DFT results

| compound | symmetry | system | method | remark | result |
|---|---|---|---|---|---|
| Au2InSb2 | P6_3/mmc, no. 194 | - | DFT (PBEsol) | doubtful | density of states within about 0.2 eV of the Fermi level 0.357 states/eV per atom |
| Nb3Ga2 | P4/mbm | on the lattice of Hf3Ga2 | hybrid DFT (HSE06) | - | density of states within about 0.2 eV of the Fermi level 0.378 states/eV per atom |
| ZrCuAl | Imma, no. 74 | - | hybrid DFT (HSE06) | - | density of states within about 0.2 eV of the Fermi level 0.400 states/eV per atom; spin polarisation near the Fermi level 0.82 %; shear modulus (Hill average) 78.91 GPa; Young's modulus (Hill average) 194.4 GPa; largest spin moment on one atom 0.801 μB; Poisson's ratio (Hill average) 0.232 |
| Rh2PbAs | Pmc2_1, no. 26 | keeping the Rh2GeAs lattice | DFT (PBEsol) | - | density of states within about 0.2 eV of the Fermi level 0.240 states/eV per atom |